Crystal & Space group & Functional & Remark & Highest optical phonon frequency at Γ [cm-1] \\
\hline
Cu₂InAlO₄ & C2/m & GGA-PBEsol & without LO-TO splitting & 706 \\